DFT results

Task: estimate the PET-MAD-S 1.6 (machine-learned potential) result for Ag3PS4 (Pmn21) (-0.5% biaxial strain in the (100) plane).
Answer: strain energy E_s 0.247 meV atom⁻¹ and mean in-plane stress σ_∥ (positive = tensile) -0.383 GPa

Task: estimate the PBEsol result for Cs2BrClF4 (P2/m).
Answer: speed of sound (longitudinal, polycrystalline) 2.143 km s⁻¹, polycrystalline transverse sound velocity 0.983 km s⁻¹ and Debye temperature from elastic constants 110.2 K

Q: What does LDA give for CaO (+1.6% strain along [110], no Poisson relaxation)?
A: The lowest q = 0 optical phonon frequency ν_opt (minus sign if imaginary) is 270.3 cm^-1, the average high-frequency dielectric constant is 3.870 and the zero-frequency electronic refractive index (directional average) is 1.967.
Experiment gives unstrained CaO (Fm-3m) an electronic permittivity of 3.4 (square of refractive index). Experiment gives unstrained CaO (lime, Fm-3m) a refractive index of 1.838 (at 589 nm).

Task: estimate the PBEsol result for TiNbSiGe (Pmm2).
Answer: computed bandgap 0.0 eV

Q: What does PET-OMat-S (machine-learned potential) give for CuScGeS4 (I-4) (remark: without LO-TO splitting)?
A: The highest-frequency Γ mode without LO–TO splitting is 356 cm^-1.

Task: estimate the BLYP result for ZnTaNO2 (I4/mcm) (remark: doubtful: it includes the strain energy of another functional's geometry).
Answer: E_f -1.4 eV atom⁻¹

Task: estimate the HSE06 result for Mg2PdAuAl (C2/c).
Answer: computed bandgap 0.0 eV

Task: estimate the HSE06 result for B2 TiCo (+2% biaxial strain parallel to (110)) (remark: doubtful).
Answer: net magnetic moment μ 0.5 μB per atom

Task: estimate the BLYP result for K2YO6I (Fm-3m).
Answer: lowest q = 0 optical phonon frequency ν_opt (minus sign if imaginary) 91.03 cm^-1, average high-frequency dielectric constant 3.747, zero-frequency electronic refractive index (directional average) 1.936 and refractive index difference n_e − n_o 0.000

Task: estimate the PBEsol result for GaPS2Se2 (C2) (lattice parameters set to InPS2Se2 values).
Answer: static dielectric constant κ 9

Task: estimate the PBEsol result for MgHg4Se4Te (I-4m2).
Answer: volume per atom 29 A^3/atom

Task: estimate the r2SCAN result for Cd4MgBeS2Se4 (Cm).
Answer: hole effective mass m_h* harmonically averaged over directions 0.396 m_e and enthalpy of mixing ΔH_mix from the P3m1 end members Cd2BeSSe2 and Cd2MgSSe2 -0.854 meV atom⁻¹

Task: estimate the PET-OMAD-S (machine-learned potential) result for HfPdAgZn (F-43m).
Answer: bulk modulus 139 GPa

Task: estimate the PBEsol on HSE06 bands + spin-orbit coupling result for BeZnTe2 (P-4m2) (uniaxial [001] strain of -0.75%).
Answer: μ_h (300 K, directional average) 213.1 cm2/V·s, hole mobility along the stress direction at 300 K 187.2 cm2/V·s and mean transverse hole mobility μ_h (⊥ loading axis, T = 300 K) 226.0 cm2/V·s

Q: What does r2SCAN give for Ag4O3 (I41/amd) (remark: without LO-TO splitting)?
A: The highest-frequency Γ mode without LO–TO splitting is 527 cm^-1.

Q: What does optB88-vdW give for CuAlSeS (Pm)?
A: The volume per atom is 25 A^3/atom.